DFT results

Calculations on migration of H atoms along the symmetric Σ7 [-111] tilt grain boundary on the (321) plane in fcc Rh with r2SCAN (remark: this method missed its lab check) yield a H interstitial migration barrier along [-111] of 0.14 eV and a H interstitial migration barrier along [1-45] of 0.25 eV.
Calculations on H diffusion in bulk Ru with RPBE (remark: the same calculation in r2SCAN missed its lab check) yield a migration barrier of the interstitial H of 0.49 eV.